We ran MACE-MPA-0+D3(BJ) (machine-learned potential) on LiAg3Cl4 [I-42m] and found that its C44 is 1.73 GPa, its Voigt-Reuss-Hill Poisson ratio ν_VRH is 0.480, its v_L (polycrystal) is 2.928 km/s, its aggregate shear-wave velocity V_S is 0.568 km/s and its Debye temperature from elastic constants is 66.19 K.
We ran HSE06 hybrid DFT on a neutral oxygen vacancy (V_{O}) (site 1 of 3) in monoclinic potassium gallium chromium oxide KGaCr2O8 [C2/m, monoclinic] (36-atom simulation cell) and found that its calculated energy of the lowest unoccupied state relative to the highest occupied state is 2.021 eV and its total spin moment per cell is 2 Bohr magnetons.
We ran r2SCAN meta-GGA on triclinic copper silver bismuth oxide CuAg3Bi2O8 [P-1, triclinic] and found that its calculated electronic band gap is 0.00 eV.
We ran HSE06 hybrid DFT on the (110) surface of BaSiF6 [Fm-3m] (6.0 Å film) and found that its IP is 9.46 eV.
We ran r2SCAN meta-GGA on As substituting for Si (site 2 of 4) in TiNi3Si8 [C2/m] (1 in 24) and found that its ΔE_sub is 0.89 eV.
We ran DFT-LDA on the (10-10) face of kotulskite (palladium monotelluride) (14.4 Å thin film) (remark: doubtful: it includes the strain energy of another functional's geometry) and found that its surface energy is 0.71 J m⁻².
We ran HSE06 hybrid DFT on the (010) face of orthorhombic intermetallic PtAu5 [Cmmm, orthorhombic] (17.9 Å thin film) (remark: doubtful: it includes the strain energy of another functional's geometry) and found that its surface energy is 1.01 J m⁻².
We ran WC on monoclinic intermetallic V4Pd4Ag3Au [C2, monoclinic] (remark: doubtful: it includes the strain energy of another functional's geometry) and found that its formation energy per atom is -0.02 eV/atom.
We ran PET-OMat-S (machine-learned potential) on monoclinic In4Ga2Sb5P [C2, monoclinic] and found that its Debye temperature from elastic constants is 141.9 K.
We ran DFT (PBEsol) on the neutral boron interstitial (B_{i}) in tetragonal intermetallic Ta3Cr [P4/mmm, tetragonal] (supercell size: 32 atoms, chemical potential limit: Cr-rich) and found that its ΔE_f is 0.04 eV.
We ran r2SCAN+SOC on a neutral Al vacancy in Ga3AlP2Sb2 [Amm2] (32-atom cell) and found that its calculated energy of the lowest unoccupied state relative to the highest occupied state is 0.000 eV.
We ran HSE06 hybrid DFT on the (101) surface of CaCo2Sb2 [I4/mmm] (11.8 Å film) and found that its total magnetic moment per atom is 0.72 μB/atom.
We ran HSE06 hybrid DFT on a (100) film of Ni2Si (about 8 Å thick, with Co for the outermost Ni) (remark: doubtful) and found that its work function is 4.67 eV.
We ran r2SCAN meta-GGA on the (10-10) surface of Ga6SbAs5 [P31m] (12.1 Å film) and found that its surface energy is 0.61 J m⁻².
When tetragonal intermetallic HfVAu4 [P4/mmm, tetragonal] is calculated with DFT-LDA, the density of states N(E) averaged over approximately E_F ± 0.2 eV is 0.866 states/eV per atom, the spin polarisation of the electronic states near the Fermi level is 58.36 % and the maximum atom-resolved spin moment is 1.901 Bohr magnetons.
When the (100) face of tetragonal intermetallic Au3In4Sn2 [I-4m2, tetragonal] (7.0 Å thin film) is calculated with r2SCAN+SOC, the calculated electronic band gap is 0.00 eV.
We ran DFT (PBEsol) on the (10-10) face of hexagonal niobium cobalt germanide Nb2Co3Ge [P63/mmc, hexagonal] (12.6 Å thin film) and found that its work function is 4.43 eV.
We ran PBEsol+D3 on monoclinic Mg8O2AsS5 [Cm, monoclinic] (two solute atoms far from each other) and found that its total spin moment per cell is 2 Bohr magnetons and its maximum atom-resolved spin moment is 0.595 Bohr magnetons.
When the (110) face of tetragonal intermetallic Ti4RuCoCu2 [P4mm, tetragonal] (10.8 Å thin film) is calculated with DFT (PBEsol), the nearest-neighbor distance averaged over all atoms is 2.472 angstrom, the slab thickness between the outermost nuclei is 8.685 angstrom and the shortest interatomic distance is 2.303 angstrom.
When a neutral lithium vacancy (V_{Li}) (site 2 of 3) in rhombohedral Li5HF4 [R-3m, rhombohedral] (40-atom supercell, elemental reference states) is calculated with MACE-MPA-0 (machine-learned potential), the ΔE_f is 2.05 eV.
We ran BEEF-vdW on a zirconium atom occupying a tantalum lattice site (Zr_{Ta}) in tetragonal intermetallic TaMo3 [P4/nmm, tetragonal] (site fraction 1/8) (remark: doubtful: it includes the strain energy of another functional's geometry) and found that its ΔE_sub is 0.36 eV.
When the (0001) face of hexagonal intermetallic RhAl3 [P63/mmc, hexagonal] (15.5 Å thin film) is calculated with DFT (PBEsol), the work function is 3.99 eV.
We ran HISS on rutile vanadium(IV) oxide and found that its maximum atom-resolved spin moment is 0.877 Bohr magnetons.
When orthorhombic intermetallic YGa4Al [Pmma, orthorhombic] is calculated with r2SCAN+SOC, the density of states N(E) averaged over approximately E_F ± 0.4 eV is 0.332 states/eV per atom.